DFT results

Compound  Space group  Case  Method  Remark  Result
Al2O3/GaN(0001) interface  -  Al atom (bonded to 1 H at 1.62 Å and 4 O at 1.86 to 1.91 Å; bonded to the added H; 4.3 Å into the amorphous Al2O3 from the interface at the Ga face (0001) of GaN) at interstitial H (charge -1; 5.2 Å into the amorphous Al2O3 from the interface at the Ga face (0001) of GaN) in a stack  r2SCAN ΔSCF on HSE06 geometries  atoms' shifts narrowly missed their lab check; one small model of the interface; the glass has partly ordered; atoms move off their sites; the frozen core made Al's shifts 12% off in test molecules  EB(Al 2p, with defect) − EB(Al 2p, same atom without defect) -1.04 eV
amorphous HfO2 film on amorphous Al2O3  -  Al atom (bonded to 5 O at 1.71 to 2.08 Å; 3.2 Å from the defect's centre; 0.8 Å into the amorphous Al2O3 from the interface) at an O vacancy (charge +2; 0.1 Å into the amorphous Al2O3 from the interface) in a stack  r2SCAN ΔSCF on HSE06 geometries  atoms' shifts narrowly missed their lab check; one small model of the interface; includes a wider rearrangement of the stack; atoms move off their sites; a lower structure may be missing; the frozen core made Al's shifts 12% off in test molecules  Al 2p core-electron binding energy shift (ΔCEBE), zeroed at the interior average of the amorphous Al2O3 film without the defect -0.17 eV
amorphous Al2O3 film on amorphous SiO2  -  Al atom (bonded to 2 H at 1.75 to 1.87 Å and 4 O at 1.84 to 1.91 Å; bonded to the added H; 0.3 Å into the amorphous Al2O3 from the interface) at an O vacancy with added 2 H (charge 0; 1.3 Å into the amorphous Al2O3 from the interface) in a stack  r2SCAN ΔSCF on HSE06 geometries  atoms' shifts narrowly missed their lab check; one small model of the interface; the frozen core made Al's shifts 12% off in test molecules  Al 2p core-electron binding energy shift (ΔCEBE), zeroed at the interior average of the amorphous Al2O3 film without the defect 0.02 eV
Al2O3 (amorphous) on Ga2O3(-201) (β phase)  -  Al atom (bonded to 4 O at 1.78 to 1.91 Å and 1 Al at 2.75 Å; 1.8 Å from the defect's centre; 4.0 Å into the amorphous Al2O3 from the interface) at an O vacancy (charge 0; 2.6 Å into the amorphous Al2O3 from the interface) in a stack  HSE06 ΔSCF  atoms' shifts narrowly missed their lab check; one small model of the interface; the glass has partly ordered; the frozen core made Al's shifts 12% off in test molecules  Al 2p core-electron binding energy shift (ΔCEBE), zeroed at the interior average of the amorphous Al2O3 film without the defect -0.55 eV
Mo(110)/a-Al2O3/Mo(110) stack with 6.2 extra O atoms per nm²  -  added Al atom (bonded to 3 O at 1.84 to 1.90 Å and 1 Mo at 2.75 Å; 1.0 Å outside the electrode's outer plane) at Al on Mo's site (1.0 Å outside the electrode's outer plane) in a stack  r2SCAN ΔSCF  atoms' shifts narrowly missed their lab check; one small model of the interface; the stack has a lower, rebuilt form; the shift's zero is unsure by a few tenths of an eV; the frozen core made Al's shifts 12% off in test molecules  Al 2p BE shift (reference: mean peak position in defect-free amorphous Al2O3, 3–5.5 Å from the metal) -1.54 eV
hexagonal BN  -  B-on-N antisite adjacent to Al at the B position (B(N)–Al(B)), at the measured lattice, charge +2, atom: Al with 3 N at 2.00 to 2.24 Å and 4 B at 2.11 to 2.53 Å, part of the defect  PBEsol ΔSCF on r2SCAN geometries  such values missed their lab check, which had only other elements  Al 2p core-level shift with respect to Al_B in the 0 charge state 3.14 eV
rhombohedral AlLaO3  R-3c, rhombohedral  Al vacancy adjacent to N at the O position (V(Al)–N(O)), charge +2, atom: Al with 5 O at 1.78 to 1.88 Å, 3.6 Å from the defect  HSE06 ΔSCF on r2SCAN geometries  such values missed their lab check, which had only other elements  Al 2p core-electron binding energy shift (ΔCEBE) relative to the pristine lattice 0.47 eV
Al2O3 on Al0.25Ga0.75N(0001)  -  Al atom (bonded to 1 O at 1.76 Å, 2 N at 1.85 to 1.87 Å and 1 F at 1.91 Å; bonded to the added F; 0.8 Å into the Al0.25Ga0.75N from the interface at the Ga face (0001) of Al0.25Ga0.75N) at an N vacancy with added F (charge +2; 1.4 Å into the Al0.25Ga0.75N from the interface at the Ga face (0001) of Al0.25Ga0.75N) in a stack  r2SCAN ΔSCF on HSE06 geometries  atoms' shifts narrowly missed their lab check; one small model of the interface; the glass has partly ordered; the frozen core made Al's shifts 12% off in test molecules  EB(Al 2p, with defect) − EB(Al 2p, same atom without defect) 1.53 eV